magnesium manganese fluoride (MgMn2F6) in R-3, No. 148, (10-11) surface plane, 9.2 Å thick layer
functional: LDA+U
conduction band minimum below the vacuum level: 3.54 eV

vanadium aluminum oxide (VAlO3) in P21/m, No. 11, (100) surface plane, 9.8 Å thick layer
functional: HISS
remark: not the ground state
conduction band minimum below the vacuum level: 3.43 eV

SrCuSeF in P4/nmm, (100) surface, 6.0 Å film
functional: HSE06
conduction band minimum below the vacuum level: 2.12 eV

silver hafnium chloride (Ag2HfCl6) in P-31m, No. 162, two-dimensional structure, number of layers: 2
functional: r²SCAN+rVV10
conduction band minimum below the vacuum level: 4.10 eV

wurtsalt ZrZnN2, (11-20) surface plane, 8.2 Å thick layer
functional: HSE06
conduction band minimum below the vacuum level: 1.65 eV

cadmium selenide in P42/mnm, No. 136, (101) surface plane, 11.2 Å thick layer
functional: HSE06
conduction band minimum below the vacuum level: 4.09 eV
expt.: CdSe (hexagonal, P63mc): electron affinity 4.95 eV

In4S2Se3Te, two-dimensional structure
functional: r²SCAN+SOC
remark: doubtful
conduction band minimum below the vacuum level: 5.45 eV

cesium aluminum selenide (CsAlSe2) in Ama2, No. 40, (110) surface plane, 11.0 Å thick layer
functional: PBEsol
remark: doubtful: the cells may differ in a second way, such as a distortion that only some of them made, so their differences needn't come from the stated change
conduction band minimum below the vacuum level: 2.84 eV

ZnSrAsF in P4/nmm, No. 129, (100) surface plane, 4.1 Å thick layer
functional: r²SCAN
conduction band minimum below the vacuum level: 2.95 eV

MgCdSSe in Pmn21, (100) surface, 10.4 Å film
functional: BLYP
conduction band minimum below the vacuum level: 3.65 eV

CsRbHOCl in Cm, (010) surface, 10.8 Å film
functional: N12
conduction band minimum below the vacuum level: 2.00 eV

CaSb2F12 in P-1, No. 2, two-dimensional structure, number of layers: 2
functional: HISS+SOC
conduction band minimum below the vacuum level: 4.75 eV

cesium palladium telluride (Cs2PdTe2) in Immm, No. 71, (010) surface plane, 8.2 Å thick layer
functional: LDA
conduction band minimum below the vacuum level: 2.65 eV

FrAuI2Cl in I4/mmm, (100) surface, 4.1 Å film
functional: PBEsol
conduction band minimum below the vacuum level: 4.88 eV

YBa2O3F in P4/nmm, No. 129, (100) surface plane, 10.8 Å thick layer
functional: HSE06
conduction band minimum below the vacuum level: 0.84 eV

EuFCl in P4/nmm, No. 129, (100) surface plane, 6.0 Å thick layer
functional: r²SCAN
conduction band minimum below the vacuum level: 1.41 eV

Li2TeCl6 in P-31m, No. 162, two-dimensional structure, number of layers: 3
functional: vdW-DF-cx
conduction band minimum below the vacuum level: 4.33 eV

ordered AgCl0.5Br0.5 in Fmm2, No. 42, (010) surface plane, 17.7 Å thick layer
functional: LAK
conduction band minimum below the vacuum level: 4.30 eV

AuSrSbSe3 in P21/m, No. 11, (010) surface plane, 8.0 Å thick layer
functional: r²SCAN
conduction band minimum below the vacuum level: 3.99 eV

B4NP2As in Cm, (010) surface, 6.1 Å film
functional: r²SCAN
conduction band minimum below the vacuum level: 4.41 eV

lanthanum gold oxide (LaAuO) in P4/nmm, No. 129, (101) surface plane, 3.5 Å thick layer
functional: PBEsol
conduction band minimum below the vacuum level: 2.62 eV

rubidium lithium chromium bromide (Rb2LiCrBr6) in P-3m1, No. 164, (10-10) surface plane, 12.6 Å thick layer
functional: LDA
conduction band minimum below the vacuum level: 3.87 eV

ordered Ga0.2Al0.8N in I-4, No. 82, (100) surface plane, 3.5 Å thick layer
functional: LDA
conduction band minimum below the vacuum level: 5.11 eV

calcium platinum hydride (CaPtH4) in Immm, No. 71, (100) surface plane, 11.6 Å thick layer
functional: PBEsol
conduction band minimum below the vacuum level: 3.88 eV

GaBNP, two-dimensional structure
functional: HSE06
conduction band minimum below the vacuum level: 3.66 eV

scandium hafnium tantalum oxide (ScHfTaO6) in P42nm, No. 102, (100) surface plane, 4.8 Å thick layer
functional: LDA
conduction band minimum below the vacuum level: 4.06 eV

SnSi6C in Cm, No. 8, (010) surface plane, 5.5 Å thick layer
functional: r²SCAN
conduction band minimum below the vacuum level: 4.85 eV

beta-barium hexafluorozirconate, (110) surface plane, 12.6 Å thick layer
functional: PBEsol
conduction band minimum below the vacuum level: 2.08 eV

magnesium cyanamide in R-3m, No. 166, (10-10) surface plane, 5.6 Å thick layer
functional: HISS
remark: doubtful: the cells may differ in a second way, such as a distortion that only some of them made, so their differences needn't come from the stated change
conduction band minimum below the vacuum level: 3.39 eV

aluminum telluride (Al2Te5) in C2/m, No. 12, two-dimensional structure, number of layers: 3
functional: HSE06+D3
conduction band minimum below the vacuum level: 3.56 eV

Ga3In2PSb4 in R3m, No. 160, (11-20) surface plane, 6.5 Å thick layer
functional: PBEsol
conduction band minimum below the vacuum level: 4.64 eV

cadmium mercury zinc sulfide (Cd2Hg2ZnS5) in Cm, No. 8, (010) surface plane, 8.1 Å thick layer
functional: optB88-vdW
conduction band minimum below the vacuum level: 4.55 eV